First-principles data

DFT (r2SCAN) run on Mg2ZrTiO6 (R3), +2% biaxial strain in the (11-20) plane finished: cell volume per atom = 11 Å3/atom
DFT (r2SCAN) run on U2O2Te (I4/mmm) finished: cell volume per atom = 20 Å3/atom
DFT (r2SCAN) run on HgZn3S2Se2 (R3m), -1% biaxial strain in the (0001) plane finished: cell volume per atom = 22 Å3/atom
DFT (r2SCAN) run on CdSnO3 (R-3c), +2% biaxial strain in the (0001) plane finished: cell volume per atom = 13 Å3/atom
hybrid DFT (HSE06) run on LiFeHfSnO6 (R3) (remark: not the ground state) finished: cell volume per atom = 11 Å3/atom
DFT-PBEsol run on RbScGaF7 (Amm2) finished: cell volume per atom = 13 Å3/atom
SevenNet-l3i5 (machine-learned potential) run on Fe4CoZn5 (P4/mmm) finished: cell volume per atom = 13 Å3/atom
DFT-PBEsol run on MoW3NiSi7 (Pmm2) finished: cell volume per atom = 15 Å3/atom